Calculated properties

Mg₄CuAg₂Li₅Ge₄Te₁₆ (space group No. 1) by r2SCAN with the gap of HSE06, with independent particles → extinction coefficient k of the film at 248 nm 1.53, film refractive index at 248 nm 2.70
La5Ni2B2N5 (space group I4/mmm) by r2SCAN, with independent particles → extinction coefficient k of the film at 248 nm 1.06, film refractive index at 248 nm 2.49
zinc titanium nitride (space group No. 122) by r2SCAN with the gap of HSE06, with independent particles → extinction coefficient k of the film at 248 nm 1.58, film refractive index at 248 nm 3.55
Mo₂Y₅O₁₂ (space group No. 5) by r2SCAN+U with the gap of HSE06, with independent particles → extinction coefficient k of the film at 248 nm 0.49, film refractive index at 248 nm 2.12
Al₆Zr₇C₁₁ (space group No. 166) by r2SCAN, with independent particles → extinction coefficient k of the film at 248 nm 1.62, film refractive index at 248 nm 2.76
hexagonal vanadium diboride by r2SCAN+rVV10, with independent particles → extinction coefficient k of the film at 248 nm 1.88, film refractive index at 248 nm 2.08
Ga₂SeS (space group No. 186) by r2SCAN+rVV10 with the gap of HSE06, with independent particles → extinction coefficient k of the film at 248 nm 1.56, film refractive index at 248 nm 3.64